compound; system; functional; result
product complex of the gas-phase silylation Pt(CH3)2(cod) + Si2Cl6 → Pt(SiCl3)(CH3)(cod) + SiCl3CH3; "singlet; cod: 1,5-cyclooctadiene"; ωB97X-D3(BJ); "relative entropy at 298 K and 1 bar (vs. separated reactants) -169.4 J/(mol K); length of the extra carbon-silicon bond connecting the two reaction partners 2.94 Å; Mayer bond order of the additional C–Si bond between the two reactants 0.12; sum of Hirshfeld charges on the atoms of the first reactant 0.17 e"
the reactant complex of the gas-phase protolysis Hf(CH3O)Cl3 + CH3OH → Hf(CH3O)2Cl2 + HCl; singlet; ωB97X-D3(BJ); "relative entropy at 298 K and 1 bar (vs. separated reactants) -151.4 J/(mol K); sum of Hirshfeld charges on the atoms of the first reactant -0.22 e"
entrance-channel complex of the gas-phase In(CH₃)(OH)₂ + H₂O → In(OH)₃ + CH₄ protolysis; singlet; ωB97X-D3(BJ); "relative entropy at 298 K and 1 bar (vs. separated reactants) -133.4 J/(mol K); sum of Hirshfeld charges on the atoms of the first reactant -0.12 e"
post-reaction complex of the gas-phase protolysis PtF₆ + PH₃ → Pt(PH₂)F₅ + HF; triplet; ωB97X-D3(BJ); "relative entropy at 298 K and 1 bar (vs. separated reactants) -104.1 J/(mol K); length of the extra fluorine-phosphorus bond connecting the two reaction partners 4.23 Å; Mayer bond order of the additional F–P bond between the two reactants 0.16; sum of Hirshfeld charges on the atoms of the first reactant -0.54 e; net unpaired spin population on the atoms from the first reactant 1.16"
pre-reaction complex of the gas-phase oxidative addition NiCl₂ + N₂H₄ → Ni(NH₂)₂Cl₂; triplet; ωB97X-D3(BJ); "relative entropy at 298 K and 1 bar (vs. separated reactants) -130.6 J/(mol K); sum of Hirshfeld charges on the atoms of the first reactant -0.26 e; net unpaired spin population on the atoms from the first reactant 1.91"
intermediate in the gas-phase exchange of ligands between SnCl₂ and Al(C₂H₅)₃ to give Sn(C₂H₅)Cl and Al(C₂H₅)₂Cl; singlet, with both the old and the new bonds; ωB97X-D3(BJ); "relative entropy at 298 K and 1 bar (vs. separated reactants) -191.5 J/(mol K); sum of Hirshfeld charges on the atoms of the first reactant 0.02 e"
pre-reactive complex of the gas-phase protonolysis reaction Sn(N(CH₃)₂)4 + N₂H₄ -> Sn(N(CH₃)₂)3(NH₂NH) + HN(CH₃)₂; singlet; ωB97X-D3(BJ); "relative entropy at 298 K and 1 bar (vs. separated reactants) -165.7 J/(mol K); sum of Hirshfeld charges on the atoms of the first reactant -0.09 e"
the reactant complex of the gas-phase protolysis RuF5 + HN(CH3)2 → Ru(N(CH3)2)F4 + HF; quartet; ωB97X-D3(BJ); "relative entropy at 298 K and 1 bar (vs. separated reactants) -183.5 J/(mol K); sum of Hirshfeld charges on the atoms of the first reactant -0.34 e; net unpaired spin population on the atoms from the first reactant 3.00"